First-principles data

SrAu2Zn3 in P6/mmm, hexagonal by DFT (PBEsol) => bulk modulus 85 GPa